First-principles data

## orthorhombic Sc-V-Co compound ScVCo in #74
r²SCAN results
average Sc Bader charge: 1.42 e
average V Bader charge: 0.11 e
average Co Bader charge: -1.53 e

## Fe3CoB4 in Pm
r²SCAN results
average Fe Bader charge: 0.55 e
average Co Bader charge: 0.24 e
average B Bader charge: -0.47 e

## monoclinic O₉P₂Pb₄ in #14
r²SCAN results
average Pb Bader charge: 1.44 e
average P Bader charge: 3.85 e
average O Bader charge: -1.49 e

## trigonal MnO₆TeZn in #163
r2SCAN+U results
average Zn Bader charge: 1.47 e
average Mn Bader charge: 2.02 e
average Te Bader charge: 3.42 e
average O Bader charge: -1.15 e

## monoclinic BaF₆Ge₂ in #15
r²SCAN results
average Ba Bader charge: 1.77 e
average Ge Bader charge: 1.48 e
average F Bader charge: -0.79 e

## trigonal RbTlThBr₆ (rubidium thallium thorium bromide) in #163
r2SCAN+rVV10 results
average Rb Bader charge: 0.86 e
average Tl Bader charge: 0.74 e
average Th Bader charge: 2.46 e
average Br Bader charge: -0.68 e

## Na5InBr6 in C2/m
r2SCAN+rVV10 results
average Na Bader charge: 0.88 e
average In Bader charge: 0.70 e
average Br Bader charge: -0.85 e

## trigonal Nb₃C₂ (niobium carbide) in #164
r²SCAN results
average Nb Bader charge: 1.24 e
average C Bader charge: -1.86 e

## orthorhombic Li₂CrTiO₄ (lithium chromium titanium oxide) in #62
r2SCAN+U results
average Li Bader charge: 0.91 e
average Cr Bader charge: 1.79 e
average Ti Bader charge: 2.01 e
average O Bader charge: -1.40 e

## Ti2VC2 in Cmcm
r²SCAN results
average Ti Bader charge: 1.36 e
average V Bader charge: 1.27 e
average C Bader charge: -1.99 e

## InSbTe2 in R3m
r2SCAN+rVV10 results
average In Bader charge: 0.50 e
average Sb Bader charge: 0.60 e
average Te Bader charge: -0.55 e

## tetragonal TlCuMnSe₂ (thallium copper manganese selenide) in #119
r²SCAN results
average Tl Bader charge: 0.61 e
average Cu Bader charge: 0.31 e
average Mn Bader charge: 1.04 e
average Se Bader charge: -0.98 e

## Cu6Zn5Al in Cmmm
r²SCAN results
average Cu Bader charge: -0.38 e
average Zn Bader charge: 0.16 e
average Al Bader charge: 1.49 e

## orthorhombic CsK₂Sn₂Br₇ (cesium potassium tin bromide) in #44
r2SCAN+rVV10 results
average Cs Bader charge: 0.89 e
average K Bader charge: 0.83 e
average Sn Bader charge: 1.15 e
average Br Bader charge: -0.69 e

## orthorhombic oxygen in #69
r2SCAN+rVV10 results
average O Bader charge: 0.00 e

## trigonal CsLiRe₂O₈ (cesium lithium rhenium oxide) in #164
r²SCAN results
average Cs Bader charge: 0.92 e
average Li Bader charge: 0.93 e
average Re Bader charge: 2.92 e
average O Bader charge: -0.96 e

## monoclinic Ba₄AgTlI₂ (barium silver thallium iodide) in #10
r2SCAN+rVV10 results
average Ba Bader charge: 1.24 e
average Ag Bader charge: -1.37 e
average Tl Bader charge: -1.81 e
average I Bader charge: -0.89 e

## tetragonal Co₂Ga₂Ir₂MnTi in #115
r²SCAN results
average Ti Bader charge: 1.51 e
average Mn Bader charge: 0.77 e
average Co Bader charge: -0.10 e
average Ir Bader charge: -1.52 e
average Ga Bader charge: 0.48 e

## tetragonal ThPt₂Si₂ (thorium platinum silicide) in #129
r²SCAN results
average Th Bader charge: 1.96 e
average Pt Bader charge: -1.74 e
average Si Bader charge: 0.76 e

## orthorhombic Cu-In-Sn compound Cu₄In₃Sn in #25
r²SCAN results
average Cu Bader charge: -0.32 e
average In Bader charge: 0.35 e
average Sn Bader charge: 0.23 e

## orthorhombic Sr-Pd-Cu compound SrPdCu₂ in #59
r²SCAN results
average Sr Bader charge: 1.37 e
average Pd Bader charge: -0.90 e
average Cu Bader charge: -0.24 e

## tetragonal CsRbFeF₆ (cesium rubidium iron fluoride) in #119
r2SCAN+U results
average Cs Bader charge: 0.94 e
average Rb Bader charge: 0.93 e
average Fe Bader charge: 2.22 e
average F Bader charge: -0.68 e

## orthorhombic RbZnScF₆ (rubidium zinc scandium fluoride) in #74
r²SCAN results
average Rb Bader charge: 0.94 e
average Zn Bader charge: 1.53 e
average Sc Bader charge: 2.25 e
average F Bader charge: -0.79 e

## tetragonal Pd-Au-Zn compound PdAuZn in #107
r²SCAN results
average Pd Bader charge: -0.23 e
average Au Bader charge: -0.35 e
average Zn Bader charge: 0.59 e

## orthorhombic V-Cr-Pd compound V₂CrPd₆ in #69
r²SCAN results
average V Bader charge: 1.08 e
average Cr Bader charge: 0.81 e
average Pd Bader charge: -0.49 e

## PbGa2ZrCl8 in P2/m
r2SCAN+rVV10 results
average Pb Bader charge: 1.36 e
average Ga Bader charge: 0.78 e
average Zr Bader charge: 2.43 e
average Cl Bader charge: -0.67 e

## orthorhombic Ca-Mg-Al compound CaMg₇Al₅ in #44
r²SCAN results
average Ca Bader charge: 1.31 e
average Mg Bader charge: 1.24 e
average Al Bader charge: -1.87 e

## orthorhombic Mn-Pd-Cu compound Mn₃Pd₇Cu₂ in #69
r²SCAN results
average Mn Bader charge: 0.94 e
average Pd Bader charge: -0.44 e
average Cu Bader charge: 0.12 e

## monoclinic KYSnSe₄ (potassium yttrium tin selenide) in #4
r2SCAN+rVV10 results
average K Bader charge: 0.84 e
average Y Bader charge: 1.98 e
average Sn Bader charge: 1.23 e
average Se Bader charge: -1.01 e

## Sm2CF2 in P-3m1
r²SCAN results
average Sm Bader charge: 1.93 e
average C Bader charge: -2.16 e
average F Bader charge: -0.85 e

## Hf4MnCuP2 in Pm
r²SCAN results
average Hf Bader charge: 1.42 e
average Mn Bader charge: -0.98 e
average Cu Bader charge: -1.20 e
average P Bader charge: -1.75 e

## tetragonal Pd-Pt-Ga compound Pd₃Pt₁₂Ga in #123
r²SCAN results
average Pd Bader charge: 0.18 e
average Pt Bader charge: -0.13 e
average Ga Bader charge: 1.05 e